| formula | space group | method | states at the Fermi level [per eV per atom] |
|---|---|---|---|
| MoNb2Zr | Immm | r2SCAN | 1.07 |
| CuMg3Y4 | P4/mmm | r2SCAN | 0.73 |
| RuSc4Zr | P4/mmm | r2SCAN | 0.91 |
| Au3Cu4Zn | Immm | r2SCAN | 0.28 |
| Rh3Ge2 | Cmcm | r2SCAN | 0.55 |
| B4MoTi3 | Pm | r2SCAN | 0.39 |
| La5Se6 | C2/m | r²SCAN+rVV10 | 0.49 |
| Bi12InRh4 | Im-3 | r²SCAN+rVV10 | 0.34 |
| Ga4NiPtY2 | Amm2 | r2SCAN | 0.36 |
| BaSr7Cu2Co6O24 | Amm2 | r²SCAN+U | 0.35 |
| Ag6Ca12Sn | Im-3 | r2SCAN | 0.74 |
| Ti5FeRu4 | P4/mmm | r2SCAN | 0.26 |
| LaMg2SiSn | I4mm | r2SCAN | 0.49 |
| CuMnNaSSe2 | Cmcm | r2SCAN | 0.31 |
| ScY3 | P6_3/mmc | r2SCAN | 0.86 |
| GaPdV6 | Pm-3 | r2SCAN | 1.02 |
| C3N6Na5 | Im-3m | r2SCAN | 0.36 |
| Ba3Fe3N5 | P-1 | r2SCAN | 0.19 |
| Au6Cu2Mg | C2/m | r2SCAN | 0.26 |
| Ag5In4 | P-1 | r2SCAN | 0.32 |
| Hf5Ir3 | P6_3/mcm | r2SCAN | 0.87 |
| In4PSb3 | Pmm2 | r²SCAN+rVV10 | 0.001 |
| FeRh3 | I4/mmm | r2SCAN | 0.85 |
| Pd2AgGe4 | R-3m | r2SCAN | 0.39 |